Within DFT-r2SCAN, monoclinic (P21/c) ZrO2 with Ba on 3.12% of the cation sites and compensating vacancies on 1.56% of the O sites (clamped to the polar phase's (111) plane at +3% biaxial strain, in its own lowest orientation, one quasi-random Zr31BaO63 cell) (remark: not checked against measurements) is found to have a mean static dielectric constant at fixed strain of 22.1, an ε⊥ at constant strain (long axis ≈55°, twofold axis ≈55° to the film normal, normal within the obtuse monoclinic angle) of 22.6, a mean optical dielectric constant of 4.94, a smallest principal component of the clamped static dielectric tensor of 18.1, a middle eigenvalue of the static dielectric tensor at fixed strain of 23.2 and a highest principal static relative permittivity at constant strain of 25.1.